Calculated properties

compound & method & remark & BDE at 0 K [eV] \\
\hline
the gas-phase dissociation SnH(OMe)3 → SnH(OMe)2 + OCH3 & CCSD(T)//ωB97X-D3(BJ) & not checked against measurements & 3.42 \\
gas-phase dissociation Ti(NMe2)3(OSiH3) → Ti(NMe2)3 + SiH3O & r2SCAN-D4//ωB97X-D3(BJ) & not checked against measurements & 5.38 \\